compound & symmetry & theory & result \\
\hline
Rb4MgPu3O12 & Im-3m, No. 229 & DFT-r2SCAN & μ0M 0.23 T \\
VCrIrPt & Pmmm & DFT-r2SCAN & size of the spin moment per vanadium atom with spin-orbit interaction included 1.16 μ_B; size of the spin moment per chromium atom with spin-orbit interaction included 2.63 μ_B; total spin moment (SOC included) 1.50 μB per formula unit \\
K4CuV5O15Cl & P4, No. 75 & r2SCAN+U & mean Cu spin moment together with the spin it induces in its surroundings 1 μ_B \\
Na2PbZnF8 & Cmmm, No. 65 & DFT-r2SCAN & 6s orbital population per Pb atom (occupied states) 0.8; centre of gravity of the occupied Pb 6s states with respect to the top of the valence band -7.17 eV; 6p orbital population per Pb atom (occupied states) 0.7; centre of gravity of the occupied Pb 6p states with respect to the top of the valence band -4.01 eV; 3d orbital population per Zn atom (occupied states) 9.9; centre of gravity of the occupied Zn 3d states with respect to the top of the valence band -3.05 eV \\
Cs4KPu3O12 & I4/m, No. 87 & r2SCAN+U & 5p orbital population per Cs atom (occupied states) 5.9; centre of gravity of the occupied Cs 5p states with respect to the top of the valence band -6.65 eV; 3p orbital population per K atom (occupied states) 6.0; centre of gravity of the occupied K 3p states with respect to the top of the valence band -12.46 eV; 6d orbital population per Pu atom (occupied states) 1.6; centre of gravity of the occupied Pu 6d states with respect to the top of the valence band -3.59 eV \\
MoNi9Zn2 & P4/mmm, No. 123 & DFT-r2SCAN & elastic constant C11 297 GPa; elastic constant C12 169 GPa; elastic constant C13 171 GPa; elastic constant C33 285 GPa; elastic constant C44 138 GPa; elastic constant C66 135 GPa \\
FrOH·H2O & Amm2, No. 38 & DFT-HSE06 & theoretical Eg 5.37 eV \\
NaLi2AsSe4 & I-42m & r2SCAN+rVV10 & Vzz at the Se nucleus 51.7 ×10²¹ V/m²; asymmetry parameter of the electric field gradient at Se 0.01 \\